H diffusion along the Σ3 (111)[1-10] symmetric tilt grain boundary in fcc Cu was studied in RPBE (remark: the same calculation in r2SCAN missed its lab check), where its energy of the substitutional H above the most stable state of H there equals 0.78 eV and its energy of the interstitial H above the most stable state of H there equals 0.00 eV.